Calculated properties

tetragonal Ba₂PdPt₄Ge₃ (P4̄m2, #115) by r²SCAN -> Ba 5p electron count per atom (filled states) 6.0, Ba 5p-band center vs. EF (occupied states) -13.09 eV, Pd 4d electron count per atom (filled states) 9.4, Pd 4d-band center vs. EF (occupied states) -2.44 eV, Pt 5d electron count per atom (filled states) 9.1, Pt 5d-band center vs. EF (occupied states) -3.34 eV
monoclinic Y₂Sc₃Cu₂ (C2/m, #12) by r²SCAN -> Y 4d electron count per atom (filled states) 2.3, Y 4d-band center vs. EF (occupied states) -1.19 eV, Sc 3d electron count per atom (filled states) 1.8, Sc 3d-band center vs. EF (occupied states) -1.22 eV, Cu 3d electron count per atom (filled states) 9.7, Cu 3d-band center vs. EF (occupied states) -3.42 eV
rhombohedral Cs₂Sr(CO₃)₂ (R3̄m, #166) by r²SCAN -> Cs 5p electron count per atom (filled states) 5.9, Cs 5p-band center vs. VBM (occupied states) -7.00 eV, C 2p electron count per atom (filled states) 1.4, C 2p-band center vs. VBM (occupied states) -5.69 eV, O 2p electron count per atom (filled states) 4.9, O 2p-band center vs. VBM (occupied states) -2.91 eV
tetragonal Zr₂Ni₂Pd (P4/mbm, #127) by r²SCAN -> Zr 4d electron count per atom (filled states) 3.1, Zr 4d-band center vs. EF (occupied states) -2.49 eV, Ni 3d electron count per atom (filled states) 8.8, Ni 3d-band center vs. EF (occupied states) -2.30 eV, Pd 4d electron count per atom (filled states) 9.2, Pd 4d-band center vs. EF (occupied states) -3.24 eV
triclinic C₁₅H₁₃NO₂ (P1̄, #2) by r2SCAN+rVV10 -> N 2p electron count per atom (filled states) 1.8, N 2p-band center vs. VBM (occupied states) -8.32 eV
orthorhombic Y₂TiSnO₇ (Imma, #74) by r²SCAN -> Sn 5p electron count per atom (filled states) 0.9, Sn 5p-band center vs. VBM (occupied states) -3.84 eV, O 2p electron count per atom (filled states) 5.0, O 2p-band center vs. VBM (occupied states) -2.19 eV
NbVCrFe (F-43m) by r²SCAN -> Fe 3d electron count per atom (filled states) 6.7, Fe 3d-band center vs. EF (occupied states) -2.64 eV
monoclinic Mg₂MnWO₆ (P2₁/c, #14) by r2SCAN+U -> Mn 3d electron count per atom (filled states) 5.1, Mn 3d-band center vs. VBM (occupied states) -2.72 eV, W 5d electron count per atom (filled states) 3.0, W 5d-band center vs. VBM (occupied states) -5.87 eV, O 2p electron count per atom (filled states) 5.1, O 2p-band center vs. VBM (occupied states) -3.94 eV